Simulation summary

Q: What does r2SCAN meta-GGA give for NaBa3RuO6 (R-3c)?
A: The maximum phonon frequency is 624 1/cm, the ⟨ω_ph⟩ is 268 1/cm, the Debye temperature from the mean lattice vibrational frequency is 514 K, the width of the widest forbidden frequency range between phonon bands is 24 1/cm, the energy of zero-point lattice vibrations is 49.9 meV/atom and the specific heat at constant volume at 298 K is 0.368 J/g·K.